Ga2AlP2Sb (space group I-4m2); PBE+D3(BJ)+SOC; harmonic average of the effective mass of holes over crystal directions 0.123 m_0
wurtzite ZnSe (space group P63mc), +3% biaxial strain in the (0001) plane, other dimensions held; DFT (PBE); harmonic average of the effective mass of holes over crystal directions 0.200 m_0; E_strained − E_unstrained 15.63 meV atom⁻¹; average of the two in-plane principal stresses (tension taken as positive) 3.508 GPa; vs measured: unstrained ZnSe (F-43m): hole mass 0.6 m_e (density-of-states)
NaBiO2 (space group P4mm, No. 99); DFT (PBEsol) (remark: doubtful); harmonic average of the effective mass of holes over crystal directions 1.614 m_0
Ga4AlAs5 (space group I-4); DFT (PBEsol); harmonic average of the effective mass of holes over crystal directions 0.105 m_0